{"formula": "Ru(0001)-(2×2)-O (hcp hollow, 1/4 ML)", "case": "band of the Hf-N stretch of N bonded to two C, Hf and Ru (mixed with the skeletal bend at N bonded to two C, Hf and Ru; one mode per cell) at the reacting site after the step Hf(NMe2)4 → Hf(NMe2)3* + NMe2*, 1.0 nm² cell", "xc": "rev-vdW-DF2", "remark": "such values missed their lab check in r2SCAN+rVV10; the product may have lower forms", "vibrational frequency in the harmonic approximation [cm^-1]": 510}
{"formula": "hexagonal La2O3", "case": "N(O)-Hf(La), charge -2, at a 4-fold site of O, C1 but nearly Cs symmetry, local vibrational mode: the highest of 2, mainly a stretch of Hf-N", "xc": "HSE06 at r2SCAN's lattice", "remark": "its lab check passed, but had no case like this", "vibrational frequency in the harmonic approximation [cm^-1]": 712}
{"formula": "α-cristobalite SiO2(101) slab bearing 4.9 single silanols (≡Si-OH) per square nanometer of surface", "case": "band of the rock of CH2 bonded to two C (mixed with the rock of CH3 bonded to C; one mode per cell) at the reacting site before the step O-Ru(EtCp)* + N2H4 → O-Ru(NHNH2)* + EtCpH (earlier: Ru(EtCp)(dmpd) binds at O-H and loses dmpd as Hdmpd; dmpd = 2,4-dimethylpentadienyl), 1.6 nm² cell", "xc": "rev-vdW-DF2", "remark": "such values missed their lab check in r2SCAN+rVV10", "vibrational frequency in the harmonic approximation [cm^-1]": 766}
{"formula": "amorphous InGaZnO4 with 6.9 OH/nm²", "case": "band of the symmetric Sn-C stretch of CH3 bonded to Sn (one mode per cell) at the reacting site after the step O-SnMe3* + H2O → O-SnMe2(OH)* + CH4 (earlier: SnMe4 binds at O-H and loses Me as CH4), 1.2 nm² cell", "xc": "r2SCAN+rVV10", "remark": "such values missed their lab check in r2SCAN+rVV10; one small patch, and a learned potential made the glass; the product may have lower forms", "vibrational frequency in the harmonic approximation [cm^-1]": 515, "harmonic frequency with H replaced by D [cm^-1]": 470}
{"formula": "(0001) face of beta-Si3N4 carrying 6.0 NH2 sites and 6.0 NH sites per nm²", "case": "band of the Si-N stretch of NH2 bonded to Hf and Si (mixed with the motion of the slab's own bonds; symmetric Si-N stretch of N bonded to Hf and two Si; 5 modes per cell) at the reacting site after the step N-HfCl2(NH2)* + NH3 → N-HfCl(NH2)2* + HCl (earlier: HfCl4 binds at N-H and loses Cl as HCl, then NH3 replaces the grafted group's Cl with NH2, releasing HCl), 1.5 nm² cell", "xc": "r2SCAN+rVV10", "remark": "such values missed their lab check in r2SCAN+rVV10; the product may have lower forms; less sure, as it couples to atoms that were held", "intensity-weighted mean harmonic frequency [cm^-1]": 821, "harmonic frequency with H replaced by D [cm^-1]": 766}
{"formula": "hydroxyl-terminated monoclinic HfO2(-111) with 2.3 terminal and 2.3 bridged OH per nm²", "case": "gain peak (mostly the antisymmetric C-H stretch of CH3 bonded to In; the higher in wavenumber of 2 such) in the infrared difference spectrum (after less before, reacting groups only, field normal to the surface, 20 cm-1 line width) of the step O-H* + InMe3 → O-InMe2* + CH4, 1.3 nm² cell", "xc": "r2SCAN+rVV10", "remark": "such values missed their lab check in r2SCAN+rVV10; noisy force constants; the product may have lower forms", "vibrational frequency in the harmonic approximation [cm^-1]": 3136}
{"formula": "Si(110) surface with all other sites capped by H", "case": "band of the rock of GeH3 bonded to Si (mixed with the motion of the slab's own bonds; 4 modes per cell) at the reacting site after the step Ge2H6(g) → GeH3* + GeH3* (at two top atoms that face each other across a trough (bare Si and bare Si)), 1.3 nm² cell", "xc": "r2SCAN+rVV10", "remark": "the product may have lower forms; less sure, as it couples to atoms that were held", "intensity-weighted mean harmonic frequency [cm^-1]": 482, "harmonic frequency with H replaced by D [cm^-1]": 390}
{"formula": "zinc-blende GaP", "sg": "F-43m", "case": "S(P)-N(P), charge +1, Cs symmetry, local vibrational mode: the 3rd highest of 3", "xc": "PBEsol at r2SCAN's lattice", "vibrational wavenumber in the harmonic approximation using a cell with 64 sites and a single k point [cm^-1]": 455}
{"formula": "zinc-blende InP", "sg": "F-43m", "case": "Sn on In's site next to interstitial H, charge 0, C3v symmetry, local vibrational mode: the 2nd highest of 4, a bend or wag of H across its bond to P, 2-fold degenerate", "xc": "RPBE at r2SCAN's lattice", "vibrational wavenumber in the harmonic approximation using a cell with 64 sites and a single k point [cm^-1]": 737}
{"formula": "Si0.5Ge0.5(100), with OH on each dimer's Si and H on its Ge, on alternate sides of the row", "case": "band of the antisymmetric C-H stretch of CH3 bonded to Si (6 modes per cell) at the reacting site after the step O-H* + SiMe3(NMe2) → O-SiMe3* + HNMe2, 1.2 nm² cell", "xc": "GGA-PBEsol", "remark": "one random arrangement of the alloy; the product may have lower forms", "intensity-weighted mean harmonic frequency [cm^-1]": 3032}
{"formula": "ZB GaAs", "case": "Se(As)-N(As), charge +1, Cs symmetry, local vibrational mode: the 3rd highest of 3", "xc": "HSE06 at r2SCAN's lattice", "vibrational wavenumber in the harmonic approximation using a cell with 64 sites and a single k point [cm^-1]": 448}
{"formula": "hydroxylated (-111)-oriented monoclinic ZrO2 surface with 4.5 × 10¹⁴ bridging OH/cm²", "case": "band of the symmetric Mo-O stretch of O bonded to Mo and Zr (one mode per cell) at the reacting site after the step O-H* + MoO2Cl2 → O-MoO2Cl* + HCl, 1.3 nm² cell", "xc": "r2SCAN+rVV10", "remark": "such values missed their lab check in r2SCAN+rVV10; the product may have lower forms", "vibrational frequency in the harmonic approximation [cm^-1]": 876, "harmonic frequency with H replaced by D [cm^-1]": 876}
{"formula": "zinc-blende ZnTe", "case": "H(i)-V(Te), charge +1, C2v symmetry, local vibrational mode: the highest of 4 found about its light atoms, an asymmetric Zn-H-Zn stretch", "xc": "PBEsol at r2SCAN's lattice", "remark": "rough, as the stretch pulls hard on its neighbours", "vibrational wavenumber in the harmonic approximation using a cell with 64 sites and a single k point [cm^-1]": 1076}
{"formula": "ZrSiO4", "sg": "I41/amd", "case": "vacancy of Zr next to interstitial H, charge -1, C1 symmetry, local vibrational mode: the 2nd highest of 3, mainly a stretch of Si-O, in a phonon gap", "xc": "r²SCAN", "remark": "its lab check passed, but had no case like this", "vibrational frequency in the harmonic approximation [cm^-1]": 766, "harmonic vibrational frequency with ¹⁸O substituted for ¹⁶O at the defect O atom [cm^-1]": 741, "harmonic frequency with one ²⁸Si atom 1.71 Å from the defect's O replaced by ³⁰Si [cm^-1]": 759}
{"formula": "4H-SiC", "case": "O(i)-Al(Si), 4H polytype, charge 0, Cs symmetry, local vibrational mode: the 2nd highest of 2, mostly of atoms other than the defect's O", "xc": "PBEsol at r2SCAN's lattice", "remark": "may lie within the host's longitudinal optical band", "vibrational frequency in the harmonic approximation [cm^-1]": 983}
{"formula": "2H-WS2", "sg": "P63/mmc", "case": "vacancy of W next to interstitial H, 2H polytype, at the measured lattice, charge -2, Cs symmetry, local vibrational mode: the highest of 3, mainly a stretch of S-H", "xc": "RPBE", "vibrational frequency in the harmonic approximation [cm^-1]": 2488}
{"formula": "cubic Y2O3", "sg": "Ia-3", "case": "Si on Y's site next to Zr on Y's site, charge -2, C1 symmetry, local vibrational mode: the only one found about its light atoms, mainly a stretch of O-Si", "xc": "RPBE at r2SCAN's lattice", "remark": "its lab check passed, but had no case like this", "vibrational frequency in the harmonic approximation [cm^-1]": 652}
{"formula": "sphalerite (ZnS)", "case": "point defect N(S), charge -1, Td symmetry, local vibrational mode: the 2nd highest of 2, mostly of atoms other than the defect's N, in a phonon gap", "xc": "HSE06 at r2SCAN's lattice", "remark": "its lab check passed, but had no case like this", "vibrational wavenumber in the harmonic approximation using a cell with 64 sites and a single k point [cm^-1]": 245}
{"formula": "uncovered (111) face of iridium", "case": "band of the umbrella of CH3 bonded to Al (one mode per cell) at the reacting site before the step Cl* + AlMe2* → AlMe2Cl (earlier: AlMe2Cl monomer dissociates at its bond to Cl), 1.0 nm² cell", "xc": "r2SCAN+rVV10", "remark": "such values missed their lab check in r2SCAN+rVV10", "vibrational frequency in the harmonic approximation [cm^-1]": 1190, "harmonic frequency with H replaced by D [cm^-1]": 934}
{"formula": "clean AlN(10-10) slab", "case": "band of the antisymmetric C-H stretch of CH3 bonded to N (mixed with the C-H stretch of CH3 bonded to N; the 2nd highest in wavenumber of 3 such; 7 modes per cell) at the reacting site after the step Hf(NMe2)4 → Hf(NMe2)3* + NMe2*, 0.9 nm² cell", "xc": "rev-vdW-DF2", "remark": "the product may have lower forms", "intensity-weighted mean harmonic frequency [cm^-1]": 2914}
{"formula": "uncovered (111) face of rhodium", "case": "band of the antisymmetric deformation of CH3 bonded to N (the higher in wavenumber of 2 such; 2 modes per cell) at the reacting site before the step NMe2* + H* → HNMe2 (earlier: HNMe2 dissociates at a bond to H), 1.0 nm² cell", "xc": "rev-vdW-DF2", "remark": "such values missed their lab check in r2SCAN+rVV10", "intensity-weighted mean harmonic frequency [cm^-1]": 1423}
{"formula": "uncovered (110) face of molybdenum", "case": "band of the bend of CH bonded to two C and Mo (the 3rd highest in wavenumber of 3 such; 2 modes per cell) at the reacting site after the step C5H5* → C5H4* + H* (earlier: Cp is adsorbed alone), 1.1 nm² cell", "xc": "r2SCAN+rVV10", "remark": "such values missed their lab check in r2SCAN+rVV10; the product may have lower forms", "intensity-weighted mean harmonic frequency [cm^-1]": 805}
{"formula": "wurtzite GaN", "sg": "P6_3mc", "case": "Si(Ga)-Mg(Ga), charge 0, C1 symmetry, local vibrational mode: the 2nd highest of 9, mainly a stretch of N-Si", "xc": "HSE06 at r2SCAN's lattice", "remark": "may lie within the host's longitudinal optical band", "vibrational frequency in the harmonic approximation [cm^-1]": 780}
{"formula": "uncovered (110) face of copper", "case": "band of the skeletal bend at N bonded to two C and two Cu (mixed with the symmetric Cu-N stretch of N bonded to two C and two Cu; rock of CH3 bonded to N; one mode per cell) at the reacting site after the step SiMe3(NMe2) → SiMe3* + NMe2*, 1.1 nm² cell", "xc": "r2SCAN+rVV10", "remark": "such values missed their lab check in r2SCAN+rVV10; the product may have lower forms", "vibrational frequency in the harmonic approximation [cm^-1]": 489, "harmonic frequency with H replaced by D [cm^-1]": 425}
{"formula": "MgO", "sg": "Fm-3m", "case": "B on Mg's site next to a vacancy of O, charge +2, Cs symmetry, local vibrational mode: the 2nd highest of 4", "xc": "PBEsol at r2SCAN's lattice", "remark": "its lab check passed, but had no case like this", "vibrational frequency in the harmonic approximation [cm^-1]": 1122}